First-principles data

- SiCl$_{4}$ on clean α-Al$_{2}$O$_{3}$(0001), molecularly adsorbed at 0.73 per nm²: r2SCAN+rVV10 (remark: at best metastable, as a reacted form is lower in r2SCAN+rVV10) d$_{min}$(Cl_ads-Al_surf) 2.48 Å, largest-magnitude change in Si-Cl bond length on adsorption (signed) 0.064 Å
- tantalum in No. 229, uniaxial deformation normal to the (110) planes, Poisson effect suppressed: RPBE (remark: not checked against measurements; in r2SCAN an instability sets in before the peak) σ$_{ideal}$ (uniaxial strain, first true-stress peak) 32.6 GPa, ε$_{eng}$ at peak tensile stress 33 %
- low-density non-crystalline InGaZnO$_{4}$ (mass density 4.75 g/cm³), Ga atom (neighbours O at 1.81, 1.83 and 1.94 Å; H at 1.58 Å; nearest metal Zn at 3.06 Å; 1.58 Å from the defect) at an O vacancy holding one H (charge -1; as H on metal; the missing O was bonded to 1 In, 1 Ga and 1 Zn; nearest metals Zn at 1.6 Å, Ga at 2.0 Å, In at 2.5 Å, Ga at 3.2 Å and Zn at 3.7 Å): LAK on r2SCAN geometries (remark: such values missed their lab check; a learned potential made the glass; metals trap two of the electrons, and in HSE06 such forms are almost never as stable as charge +1) quadrupole interaction constant C_Q of the ⁷¹Ga nucleus 22.5 MHz, quadrupole asymmetry parameter η 0.55
- 4H-silicon carbide in No. 186, fluorine interstitial paired with an oxygen interstitial (F$_{\mathrm{i}}$–O$_{\mathrm{i}}$), minimum-energy configuration at every charge state: DFT-r2SCAN (remark: not checked against measurements) relaxation volume at charge +1, Fermi level at the top of the valence band 16.9 Å^3, relaxation volume in charge state +1 with the Fermi level at the conduction band minimum 17.3 Å^3, dE_f/dε_∥ ((001) biaxial strain, tension positive, charge state +1, E$_{F}$ = E$_{VBM}$) -452 meV/%, lowest slope of formation energy vs. tensile strain among defect orientations, uniaxial stress along [100], charge +1, Fermi level at the valence band maximum -210 meV/%, max. dE_f/dε over orientations (uniaxial stress ∥ [100], tensile ε > 0, q = +1, E$_{F}$ = E$_{VBM}$) -123 meV/%